Calculations on the tantalum ruthenium oxide TaRuO<sub>4</sub> (Cmmm, orthorhombic) with r²SCAN yield an average volume per atom of 11.3 Å3/atom. Calculations on In2Ge2Ga2Te5Se (Amm2) with PBEsol yield an average DOS within approximately ±0.4 eV of the Fermi level of 0.375 states/eV per atom and a maximum phonon frequency at Γ (simulation cell) of 149.4 1/cm. With PET-OMAD-S+D3(BJ) (machine-learned potential), we obtain for Cs<sub>4</sub>HCl<sub>2</sub>Br (P2/m, monoclinic) a Voigt–Reuss–Hill shear modulus of 6.84 GPa, an E<sub>VRH</sub> of 17.78 GPa, a ν<sub>H</sub> of 0.299, a longitudinal sound velocity v<sub>l</sub> (polycrystalline) of 2.541 km/s, a polycrystalline shear wave velocity of 1.361 km/s and an elastic Debye temperature θ<sub>D</sub> of 134.1 K. Calculations on Be<sub>2</sub>Sn<sub>2</sub>P<sub>3</sub>As (C2, monoclinic) (-2.4% equibiaxial strain in (001)) with HSE06 yield a calculated E<sub>g</sub>^dir of 1.507 eV.